Q: What does r2SCAN+rVV10 give for Mo_5 cluster on β-Si₃N₄(101̄0) with 4.5 NH₂ and 4.5 NH groups per nm² (lowest in energy among the flat-lying isomers) (remark: the flat form isn't level)?
A: The minimum Mo–Mo distance within the cluster is 2.16 angstrom, the shortest distance to a surface H atom is 2.24 angstrom, the Bader charge transfer from the cluster to the support (positive when the cluster loses electrons) is 0.29 e, the cluster net spin magnetic moment from Hirshfeld analysis is 0.0 μ_B and the adhesion energy of the cluster to the support, without cluster relaxation energy (positive = attractive) is 4.42 eV.

Task: estimate the rev-vdW-DF2 result for the reaction Pt(MeCp)* + H* → Pt* + MeCpH* on Pt(111) (MeCpH: 1-methylcyclopentadiene) (remark: this method missed its lab check).
Answer: Ea relative to separately adsorbed reactants 1.17 eV